zinc on the hafnium site near the interface of a-HfO2 on a-InGaZn4O7, 1.9 Å from interface 2 in a-HfO2, coordinated by 8 O
functional: DFT-HSE06
remark: one site in one model; one charge is only metastable; involves a charge at which the stack's own anions bond to each other; not converged with the cell's size; a charge may be bound only by the small cell; this method missed its lab check
thermodynamic charge-state transition energy (0/-1) measured from the valence band top of amorphous InGaZn4O7: 2.62 eV
(0/-1) charge transition level below the CBM of amorphous InGaZn4O7: -0.15 eV
thermodynamic charge-state transition energy (0/-1) measured from the valence band top of amorphous HfO2: 2.59 eV
(0/-1) charge transition level below the CBM of amorphous HfO2: 2.97 eV